When SiPN$_3$ [#9] is calculated with derived from the RPA on the volume (on r²SCAN's orbitals), the density calculated in the random-phase approximation is 3.001 g/cm³. We ran derived from the RPA on the volume (on r²SCAN's orbitals) on Pt$_2$HfSi [#62] and found that its density calculated in the random-phase approximation is 15.55 g/cm³.